Calculated properties

Formula & Symmetry & Case & Functional & Remark & Result \\
\hline
TiPTe & No. 71 & - & DFT (r2SCAN) & - & lowest optical phonon at the zone centre (negative if imaginary) 123.8 cm⁻¹ \\
Cr₇Mn & No. 139 & - & DFT (r2SCAN) & doubtful & lowest optical phonon at the zone centre (negative if imaginary) 183.1 cm⁻¹ \\
ordered Si₀.₅Sn₀.₅ & No. 166 & +1% strain along the [0001] axis, no transverse cell relaxation & hybrid DFT (HSE06) & - & density of states within about 0.2 eV of the Fermi level 0.117 states/eV per atom \\
D03 AlCu₃ & - & ε_[111] = +0.75%, uniaxial & EAM (force field) & - & lowest optical phonon at the zone centre (negative if imaginary) 206.0 cm⁻¹ \\